Calculated properties

We ran hybrid DFT (HSE06) on La incorporated on the Zr sublattice adjacent to H in an interstitial position (La$_\text{Zr}$–H$_\text{i}$) in monoclinic ZrO$_2$ (charge +1, spin 1/2, about C1 symmetry, nucleus: Zr with 7 O at 2.01 to 2.37 Å, 2.13 Å from the atom with the most spin) (remark: a lower, rearranged state exists; the isotropic part is numerically unsure by about 3 MHz; the isotropic part lacks core polarization) and found that its ⁹¹Zr principal hyperfine coupling constant of smallest magnitude is 13.7 MHz, its A(⁹¹Zr) principal value (middle in magnitude) is 16.5 MHz and its A(⁹¹Zr) principal value (largest in magnitude) is 18.1 MHz.
When Y on Hf's site in HfZrO4 in Pc (polar orthorhombic phase, Hf and Zr in alternate (001) planes, charge 0, spin 1/2, about C1 symmetry, nucleus: Zr with 7 O at 2.03 to 2.29 Å, 2.29 Å from the atom with the most spin) is calculated with hybrid DFT (HSE06) (remark: a lower, rearranged state exists; the defect's images may have set the spin's place; the isotropic part is numerically unsure by about 3 MHz; the isotropic part lacks core polarization), the ⁹¹Zr principal hyperfine coupling constant of smallest magnitude is 3.55 MHz, the A(⁹¹Zr) principal value (middle in magnitude) is 5.08 MHz and the A(⁹¹Zr) principal value (largest in magnitude) is 5.50 MHz.